Simulation summary

Q: What does B2GP-PLYP-D3(BJ)//ωB97X-D3(BJ) give for the process e⁻ + ReO(NH₂) → ReO + NH₂⁻ (dissociative attachment, gas phase) (remark: not checked against measurements; a ground state's spin is unsure; lacks the spin-orbit correction)?
A: The thermodynamic energy threshold E_thr at 0 K is 3.63 eV.

Q: What does HSE06 on r²SCAN geometries give for a Zn atom (bonded to 4 O; 3.99 Å from the defect) at interstitial H (charge -1; as a hydroxyl; nearest metals Ga at 2.4 Å, In at 2.8 Å, In at 2.9 Å, In at 3.1 Å and Ga at 3.1 Å) in amorphous In-Ga-Zn oxide (In:Ga:Zn = 3:2:1) (remark: such values missed their lab check; a learned potential made the glass; metals trap two of the electrons, and in HSE06 such forms are almost never as stable as charge +1; includes a lasting rearrangement of the glass)?
A: The C_Q (e²qQ/h) of ⁶⁷Zn is 26.1 MHz.

Task: estimate the HSE06-D3(BJ)//r²SCAN+rVV10 with a ωB97M-V cluster correction result for the etch step (*O)3SiH + HF(g) + NH3(g) → (*O)2SiHF + *OH + NH3(g) (HF breaking the Si-O back bond, with NH3 as the proton's relay) on α-cristobalite SiO2(101) with 4.9 Si-H per nm² (lateral cell size: 1.63 nm²) (remark: r2SCAN+rVV10 missed its lab check on barriers; a higher saddle may lie on the way; the saddle covers only a later part of the step).
Answer: forward barrier from the adsorbed state 0.56 eV and transition state energy ETS referenced to the free reactants -0.29 eV

Q: What does r²SCAN+rVV10 give for the reaction Hf(NEtMe)4 → Hf(NEtMe)3* + NEtMe* (Hf(NEtMe)4 = tetrakis(ethylmethylamido)hafnium) at a full inhibitor layer of (dimethylamino)trimethylsilane (bound by SiMe3(NMe2) → SiC5H14N* + ½ H2; 2.0 per nm²) on W (110), bare (1.48 nm² periodic slab model) (remark: the inhibitors move aside, over an unknown barrier)?
A: The TS bond length of the reacting Hf–N pair is 2.93 angstrom and the TS bond length of the reacting N–W pair is 2.27 angstrom.